Computed values

We ran r²SCAN on Ge (space group Fd-3m) (compressed along the [100] axis, cell otherwise free to relax) and found that its compressive load per unit instantaneous area at 0.8% axial shortening is 0.81 GPa, its compressive load per unit instantaneous area at 2% axial shortening is 2.01 GPa, its compressive load per unit instantaneous area at 4% axial shortening is 3.93 GPa, its compressive load per unit instantaneous area at 6% axial shortening is 5.68 GPa, its compressive load per unit instantaneous area at 8% axial shortening is 7.14 GPa and its compressive load per unit instantaneous area at 10% axial shortening is 8.28 GPa.

We ran GGA-PBEsol on the gallium arsenide GaAs (space group F-43m) (compressed along the [100] axis, cell otherwise free to relax) and found that its compressive load per unit instantaneous area at 12% axial shortening is 6.91 GPa, its compressive load per unit instantaneous area at 14% axial shortening is 7.36 GPa, its compressive load per unit instantaneous area at 16% axial shortening is 7.55 GPa, its compressive load per unit instantaneous area at 18% axial shortening is 7.62 GPa and its compressive load per unit instantaneous area at 20% axial shortening is 7.43 GPa.